Calculated properties

GGA-PBEsol run on tetragonal Co₂NbSi₂ (I4/mmm, no. 139) finished: lowest zone-center optical phonon frequency (negative if imaginary) = 151.5 cm-1, basal-plane ρ_e-ph at 300 K = 19.99 μΩ-cm, phonon-induced electrical resistivity in the c direction at 300 K = 7.994 μΩ-cm, electron-phonon coupling constant λ = 0.198, electronic mean free path at T = 300 K = 9.402 nm
GGA-PBEsol run on BaAl2O4 (I41/a) finished: lowest zone-center optical phonon frequency (negative if imaginary) = -102.7 cm-1, ε_∞ (isotropic average) = 3.895, directionally averaged long-wavelength refractive index = 1.974, n_e − n_o = -0.028; vs expt.: BaAl2O4 (P63): refractive index 1.683 (at 589 nm)
r²SCAN run on rhombohedral Nb₂AlC (R3̄m, no. 166), biaxial ε_∥ = -1.5%, (0001) plane finished: lowest zone-center optical phonon frequency (negative if imaginary) = 157.7 cm-1
AM05 run on tetragonal Zr₂ZnAl (I4/mmm, no. 139) finished: lowest zone-center optical phonon frequency (negative if imaginary) = 153.0 cm-1
GGA-PBEsol run on ε-Cu3Sn (Pmmn), +3% shear strain between [010] and [100] finished: lowest zone-center optical phonon frequency (negative if imaginary) = 90.86 cm-1
PET-MAD-S 1.6 (machine-learned potential) run on orthorhombic Cu₂CdPbS₂Se₂ (Fmm2, no. 42) finished: lowest zone-center optical phonon frequency (negative if imaginary) = 58.12 cm-1, lattice thermal conductivity (κ_xx + κ_yy + κ_zz)/3 at 300 K = 3.888 W m⁻¹ K⁻¹, orientation-averaged phonon thermal conductivity at 300 K for isotopically pure material = 3.926 W m⁻¹ K⁻¹
LDA run on MnCo2Al (Fm-3m) finished: lowest zone-center optical phonon frequency (negative if imaginary) = 255.2 cm-1
HSE run on orthorhombic AgSn₂Te₃ (Immm, no. 71) finished: lowest zone-center optical phonon frequency (negative if imaginary) = 37.79 cm-1
GGA-PBEsol run on monoclinic In₂SSeTe (Cm, no. 8) finished: lowest zone-center optical phonon frequency (negative if imaginary) = 31.76 cm-1, lattice thermal conductivity (κ_xx + κ_yy + κ_zz)/3 at 300 K = 1.744 W m⁻¹ K⁻¹, orientation-averaged phonon thermal conductivity at 300 K for isotopically pure material = 1.756 W m⁻¹ K⁻¹
HSE run on Y2PdTe (R-3m) finished: lowest zone-center optical phonon frequency (negative if imaginary) = 95.49 cm-1
PET-OMat-S (machine-learned potential) run on triclinic Ba₃SrN₄Cl₂ (P1, no. 1) finished: lowest zone-center optical phonon frequency (negative if imaginary) = 64.40 cm-1
GGA-PBEsol run on trigonal ZnVF₆ (P312, no. 149) finished: lowest zone-center optical phonon frequency (negative if imaginary) = 121.9 cm-1